Simulation summary

compound; system; functional; result
gaseous SnH(OMe); name: hydrido(methoxo)tin; ωB97M-V//ωB97X-D3(BJ); "tin 5p content of the orbital vacated by vertical electron removal 46 %; hydrogen 1s content of the orbital vacated by vertical electron removal 25 %; tin 5s content of the orbital vacated by vertical electron removal 22 %; root-mean-square (RMS) radius of the orbital from which the electron is removed in vertical ionization 1.8 Å"
gaseous SnH2(OMe2); name: (dimethyl ether)dihydridotin; ωB97M-V//ωB97X-D3(BJ); "tin 5p content of the orbital vacated by vertical electron removal 56 %; tin 5s content of the orbital vacated by vertical electron removal 22 %; hydrogen 1s content of the orbital vacated by vertical electron removal 19 %; root-mean-square (RMS) radius of the orbital from which the electron is removed in vertical ionization 1.8 Å"
gaseous Sn(OMe); name: methoxotin; ωB97M-V//ωB97X-D3(BJ); "tin 5p content of the orbital vacated by vertical electron removal 94 %; root-mean-square (RMS) radius of the orbital from which the electron is removed in vertical ionization 1.9 Å"
gaseous SnH(OMe)2; name: hydridodimethoxotin; ωB97M-V//ωB97X-D3(BJ); "tin 5p content of the orbital vacated by vertical electron removal 37 %; oxygen 2p content of the orbital vacated by vertical electron removal 26 %; tin 5s content of the orbital vacated by vertical electron removal 20 %; hydrogen 1s content of the orbital vacated by vertical electron removal 12 %; fraction of the vertically ionized orbital outside the occupied free-atom shells 4 %; root-mean-square (RMS) radius of the orbital from which the electron is removed in vertical ionization 1.9 Å"
gaseous SnH2(OMe); name: dihydrido(methoxo)tin; ωB97M-V//ωB97X-D3(BJ); "tin 5p content of the orbital vacated by vertical electron removal 53 %; tin 5s content of the orbital vacated by vertical electron removal 15 %; hydrogen 1s content of the orbital vacated by vertical electron removal 14 %; oxygen 2p content of the orbital vacated by vertical electron removal 13 %; fraction of the vertically ionized orbital outside the occupied free-atom shells 4 %; root-mean-square (RMS) radius of the orbital from which the electron is removed in vertical ionization 1.8 Å"
gaseous Sn(SiH3)3; name: tris(silyl)tin; ωB97M-V//ωB97X-D3(BJ); "tin 5p content of the orbital vacated by vertical electron removal 75 %; hydrogen 1s content of the orbital vacated by vertical electron removal 10 %; tin 5s content of the orbital vacated by vertical electron removal 6 %; silicon 3p content of the orbital vacated by vertical electron removal 5 %; root-mean-square (RMS) radius of the orbital from which the electron is removed in vertical ionization 2.0 Å"
gaseous SnEtCl2; name: dichloro(ethyl)tin; ωB97M-V//ωB97X-D3(BJ); "tin 5p content of the orbital vacated by vertical electron removal 36 %; chlorine 3p content of the orbital vacated by vertical electron removal 20 %; tin 5s content of the orbital vacated by vertical electron removal 19 %; carbon 2p content of the orbital vacated by vertical electron removal 17 %; root-mean-square (RMS) radius of the orbital from which the electron is removed in vertical ionization 2.1 Å"
gaseous SnMe2(NMe2); name: (dimethylamido)dimethyltin; ωB97M-V//ωB97X-D3(BJ); "tin 5p content of the orbital vacated by vertical electron removal 46 %; tin 5s content of the orbital vacated by vertical electron removal 17 %; carbon 2p content of the orbital vacated by vertical electron removal 13 %; nitrogen 2p content of the orbital vacated by vertical electron removal 12 %; hydrogen 1s content of the orbital vacated by vertical electron removal 6 %; root-mean-square (RMS) radius of the orbital from which the electron is removed in vertical ionization 2.0 Å"
gaseous Sn(CF3); name: (trifluoromethyl)tin; ωB97M-V//ωB97X-D3(BJ); "tin 5p content of the orbital vacated by vertical electron removal 93 %; fraction of the vertically ionized orbital outside the occupied free-atom shells 4 %; root-mean-square (RMS) radius of the orbital from which the electron is removed in vertical ionization 1.8 Å"
gaseous SnH3(SiMe3); name: trihydrido(trimethylsilyl)tin; ωB97M-V//ωB97X-D3(BJ); "tin 5p content of the orbital vacated by vertical electron removal 35 %; silicon 3p content of the orbital vacated by vertical electron removal 27 %; hydrogen 1s content of the orbital vacated by vertical electron removal 18 %; carbon 2p content of the orbital vacated by vertical electron removal 12 %; root-mean-square (RMS) radius of the orbital from which the electron is removed in vertical ionization 2.1 Å"
gaseous SnMe2I; name: iododimethyltin; ωB97M-V//ωB97X-D3(BJ); "tin 5p content of the orbital vacated by vertical electron removal 47 %; tin 5s content of the orbital vacated by vertical electron removal 16 %; iodine 5p content of the orbital vacated by vertical electron removal 15 %; carbon 2p content of the orbital vacated by vertical electron removal 13 %; hydrogen 1s content of the orbital vacated by vertical electron removal 4 %; root-mean-square (RMS) radius of the orbital from which the electron is removed in vertical ionization 2.1 Å"
gaseous SnMe(OH)2; name: dihydroxo(methyl)tin; ωB97M-V//ωB97X-D3(BJ); "tin 5p content of the orbital vacated by vertical electron removal 35 %; tin 5s content of the orbital vacated by vertical electron removal 23 %; oxygen 2p content of the orbital vacated by vertical electron removal 21 %; carbon 2p content of the orbital vacated by vertical electron removal 12 %; fraction of the vertically ionized orbital outside the occupied free-atom shells 5 %; root-mean-square (RMS) radius of the orbital from which the electron is removed in vertical ionization 1.9 Å"